Compound; Symmetry; Theory; Remark; Mixing energy relative to GaAs and BAs in the F4̄3m structure [meV per atom]
tetragonal GaBAs₂; P4̄m2; DFT-LDA; doubtful: the cell and its end members may not have kept one structure; 190.7